Simulation summary

At the GGA-PBEsol level, antiperovskite Co3SnC in Pm-3m (spins ferromagnetic) shows a DOS within ~0.2 eV of EF of 0.822 states/eV per atom, a spin polarisation in the vicinity of the Fermi level of -7.68 % and a largest local spin magnetic moment μ_spin of 0.518 μ_B. At the rev-vdW-DF2 level, ZrScInC in P-6m2, No. 187 shows a DOS within ~0.2 eV of EF of 0.620 states/eV per atom. According to GW (G0W0 from PBE), K2TaNbO6 in Fm-3m has a computed band gap of 2.74 eV. When KTa0.5Nb0.5O3 (alloy) is measured, the band gap is 3.6 eV. At the rev-vdW-DF2 level, cubic GeSe (remark: doubtful: so small a gap may close between the k-points) shows a computed band gap of 0.03 eV. When GeSe (orthorhombic, Pnma) is measured, the band gap is 1.1 eV (indirect).